Computed values

With r²SCAN+rVV10, we obtain for GaAl(H2S)BrCl5·H2O (P21) a mass density of 2.30 g cm⁻³, a formation energy with respect to competing phases of -2 meV per atom and an E_coh of 3.34 eV/atom.
With r²SCAN, at 300 K with vibrations, we obtain for LiCa3Al6O12 (R3m) a r2SCAN volume at 300 K including vibrational effects of 16.60 Å3/atom.
Calculations on Pb2Bi2WSi2O12 (I-4) (temperature: 300) with Boltzmann equation in PET-MAD, on a structure that the potential relaxed and DFT didn't yield an average phonon linewidth-to-frequency ratio at 300 K from the Boltzmann transport equation with a machine-learned interatomic potential of 8.59 %.
Calculations on BaMgBi2 (I4/mmm) with r²SCAN+rVV10 yield a magnetization M of 0.00 Bohr magnetons per atom.
Calculations on HgBeTe2 (Pna21) with HSE yield a computed bandgap energy of 1.89 eV.
With r²SCAN, we obtain for a (110)-oriented CaTm5MgS8 surface (Immm) an E_surf of 0.65 J/m2.
Calculations on RbBa4Zr4N8F (P4/nmm) with r²SCAN yield a cell volume per atom of 18.9 Å3/atom.
Calculations on Be2SnGeP4 (I-4) with ensemble Monte Carlo (on r²SCAN's valleys corrected by HSE06) (remark: with couplings borrowed from higher states) yield a drop in electron drift velocity from its peak to its value at twice the peak field of 9 %, a maximum of the electron velocity–field curve of 1.06 10⁷ cm/s, a field E at which electron vd reaches 90% of v_max of 48 kV/cm, a Monte Carlo electron mobility along the field of 490 cm²/(V s), a mean electron energy ⟨E⟩ (F = 100 kV/cm) of 0.169 eV and an electron ⟨v⟩ over the first 50 nm travelled at F = 100 kV/cm of 1.17 10⁷ cm/s.
Calculations on CdMn5Al4As4Se6 (R3m) with Boltzmann equation in r²SCAN (remark: without scattering by spins) yield a lattice thermal conductivity anisotropy κ_max/κ_min at 300 K (r2SCAN) of 2.5, a lattice thermal conductivity along the least conductive direction at 300 K (r2SCAN) of 3.68 W m-1 K-1 and a Tr(κL)/3 at 300 K from DFT (r2SCAN) and the Boltzmann transport equation of 7.44 W m-1 K-1.
Calculations on PbS2 (P2) with optB86b-vdW yield a magnetization M of 0.00 Bohr magnetons per atom.
With r²SCAN, we obtain for TiNb5InSb (Pmm2) an enthalpy of formation of -0.21 eV/atom.
With r²SCANh, we obtain for HfTaO3N (P21) a high-frequency dielectric constant of 5.63, a wavenumber of the lowest optical phonon at the Γ point of 126 1/cm and a frequency of the highest optical mode at the Γ point (LO–TO splitting included) of 836 1/cm.